vdW-DF gives WFe2Al(110) surface (Fm-3m) (8.3 Å film) (remark: not the ground state) a N(E) within ~0.2 eV of EF of 0.755 states/eV per atom, a spin polarisation in the vicinity of the Fermi level of -41.44 % and a highest spin magnetic moment among all atomic sites of 1.307 μB.

PBE+D3(BJ) gives B3 magnesium monoxide a Γ-point frequency of the computational cell's topmost phonon branch of 534.1 cm⁻¹.

r2SCAN predicts that Ni3In2Sb2(001) surface (C2/m) (5.1 Å film) has a N(E) within ~0.2 eV of EF of 0.483 states/eV per atom.

LDA predicts that TiNiSi4(11-20) surface (R-3m) (7.3 Å film) has a N(E) within ~0.2 eV of EF of 0.456 states/eV per atom.

rev-vdW-DF2 predicts that a neutral Se-on-Te antisite (SeTe) (next to 3 W) in NbWSe2Te2 (P3m1) (24-atom cell, from the pure elements) has a defect formation enthalpy ΔHf of -0.74 eV.

LAK gives a Ge dopant on a Bi site (GeBi) in In2GaP2Bi (P3m1) (1 in 4) a N(E) within ~0.4 eV of EF of 0.098 states/eV per atom.

WC predicts that MnPdNiAl (P4mm) has a N(E) within ~0.2 eV of EF of 0.525 states/eV per atom, an average Fermi velocity of 5.065 10⁵ m/s, a spin polarisation in the vicinity of the Fermi level of -27.41 % and a highest spin magnetic moment among all atomic sites of 3.883 μB.

PET-OMat-S (machine-learned potential) gives SnGe4Si (Imm2) a lowest zone-centre optic mode frequency (negative when imaginary) of 60.55 cm⁻¹.